| compound | symmetry | system | method | remark | result |
|---|---|---|---|---|---|
| TiBiAl₂O₆ | P4/mmm | - | DFT (PBE) | - | density of states within about 0.2 eV of the Fermi level 0.223 states/eV per atom; spin polarisation near the Fermi level 99.96 %; largest spin moment on one atom 0.898 μB |
| MgCuPI | P4/mmm | - | PBE+D3 | - | density of states within about 0.2 eV of the Fermi level 0.580 states/eV per atom; mean Fermi velocity 4.561 10⁵ m/s |
| W2Mo | P-3m1 | +0.75% biaxial strain in the (0001) plane | DFT (PBEsol) | without LO-TO splitting | highest zone-center phonon 224 cm-1 |
| LaLuSi2O7 | C2 | +6.75% shear strain between [100] and [010] | DFT (PBE) | doubtful | hole mass (harmonic mean over directions) 1.957 m_e |